Calculations on tetragonal MnCuP (space group P4/nmm, #129) (+2.4% uniaxial strain parallel to [100]) with MACE-MPA-0 (machine-learned potential) yield an E_strain of 1.010 meV atom⁻¹ and an applied uniaxial stress (σ > 0 for tension) of 1.173 GPa.